First-principles data

1. Co₆HfNbSc₄ in I4/mmm: SevenNet-0 (machine-learned potential) (remark: without LO-TO splitting) highest zone-center phonon 207 cm-1